rhombohedral bismuth(III) selenide (R-3m, no. 166), point defect Br_Se, on the 6c site with 3 Bi neighbours at a mean 2.85 Å by HSE06 -> nearest-neighbor Br-Bi distance (charge state +1) 3.04 Å, Br dopant offset from the lattice site at q = +1 0.04 Å